Simulation summary

Compound; Space group; Case; Functional; Remark; Result
monoclinic Pt4SiGe3; Pm; neutral Va_Pt (site 1 of 4), supercell size: 32 atoms; DFT-PBEsol; -; near-Fermi-level density of states (DOS, window half-width ≈ 0.4 eV) 0.274 states/eV per atom
monoclinic Sn2Cu3Ag3; Pm; neutral Va_Ag (site 2 of 3), supercell size: 32 atoms; DFT-PBE; -; near-Fermi-level density of states (DOS, window half-width ≈ 0.4 eV) 0.281 states/eV per atom
trigonal AlGaNAs; P3m1; neutral Va_N (next to 1 Al and 3 Ga), supercell size: 32 atoms; DFT-PBE; -; near-Fermi-level density of states (DOS, window half-width ≈ 0.4 eV) 0.135 states/eV per atom
IrPt2PdSi4; Pm; under +2% of biaxial strain in the (001) plane (on the ordered crystal's own axes); DFT-PBE; -; near-Fermi-level density of states (DOS, window half-width ≈ 0.4 eV) 0.241 states/eV per atom
LiCrRu2; Fm-3m; Mn substituting for Ru, 1 in 16; DFT-r2SCAN; doubtful; "near-Fermi-level density of states (DOS, window half-width ≈ 0.4 eV) 0.672 states/eV per atom; DOS spin polarization near E_F -9.04 %; cell spin magnetic moment 3.492 μB; maximum site-projected spin moment 3.578 μB"
rhombohedral SnGe9; R3m; -; DFT (LDA); -; near-Fermi-level density of states (DOS, window half-width ≈ 0.4 eV) 0.054 states/eV per atom
tetragonal Au3Ag2Pt; P4mm; -; DFT-r2SCAN; -; near-Fermi-level density of states (DOS, window half-width ≈ 0.4 eV) 0.325 states/eV per atom
trigonal Cu5Co9; P3m1; Fe_Co (site 9 of 9), 11.1% Fe-doped; DFT-PBEsol; -; "near-Fermi-level density of states (DOS, window half-width ≈ 0.4 eV) 0.855 states/eV per atom; DOS spin polarization near E_F -50.06 %; cell spin magnetic moment 14.9 μB; maximum site-projected spin moment 2.251 μB"
rhombohedral RuBiO3; R3c; -; DFT-r2SCAN; doubtful; near-Fermi-level density of states (DOS, window half-width ≈ 0.4 eV) 0.554 states/eV per atom
tetragonal ThGeSe; I4/mmm; neutral H_i, supercell size: 30 atoms; DFT-r2SCAN; doubtful: the cells may differ in a second way, such as a distortion that only some of them made, so their differences needn't come from the stated change; near-Fermi-level density of states (DOS, window half-width ≈ 0.4 eV) 0.201 states/eV per atom
Ta2Hf2CN3; P-6m2; W substituting for Hf, 1 in 8; DFT-PBE; -; near-Fermi-level density of states (DOS, window half-width ≈ 0.4 eV) 0.325 states/eV per atom
rhombohedral Ga2NAs; R3m; neutral H_i, supercell size: 28 atoms; DFT-PBE; -; near-Fermi-level density of states (DOS, window half-width ≈ 0.4 eV) 0.174 states/eV per atom